Computed values

- Nb2N3 (#62): r²SCAN formation energy -1.1 eV per atom
- EuAuSi (#109): r²SCAN bulk modulus K 80 GPa
- cadmium metatantalate (CdTa2O6) (#9): r²SCAN total magnetic moment per atom 0.0 μB per atom
- Na3BS3 (C2/c): PBE crystallographic density Dx 1.95 g cm⁻³, atomisation energy per atom 3.63 eV per atom
- HgGaI3Br (#2): optB86b-vdW calculated band-gap energy 1.9 eV
- lithium orthoborate (Li3BO3) (#160): r²SCAN decomposition energy (negative if stable) 32 meV atom⁻¹
- V2SiO4 (#70): r2SCAN+U crystallographic density Dx 4.23 g cm⁻³, decomposition energy (negative if stable) 156 meV atom⁻¹
- BaRh3B2 (#191): r²SCAN total magnetic moment per atom 0.0 μB per atom
- LaY2Ir7B2 (#166): r²SCAN total magnetic moment per atom 0.0 μB per atom
- CaBe2P2 (P-3m1): HSEsol total magnetic moment per atom 0.0 μB per atom
- KMn4AsSe3 (#107): r2SCAN+rVV10 total magnetic moment per atom 0.0 μB per atom
- thallium cadmium triiodide (TlCdI3) (#62): HSEsol total magnetic moment per atom 0.0 μB per atom
- PSCl3 (#186): r2SCAN+D4 total magnetic moment per atom 0.0 μB per atom
- Li3NiH6 (#166): r²SCAN crystallographic density Dx 1.79 g cm⁻³, decomposition energy (negative if stable) 75 meV atom⁻¹, atomisation energy per atom 2.60 eV per atom, density of states at the Fermi level 0.17 per eV per atom
- BaTcO3 (#221): r²SCAN maximum atomic magnetic moment μ_max 1.50 μ_B, saturation magnetisation μ_0M_s 0.00 T, min(E_non-FM) − EFM -412 meV per magnetic atom
- Lu3O4I (#63): a fit to the RPA's screening (on r2SCAN's bands) range-separation parameter μ 1.39 Å⁻¹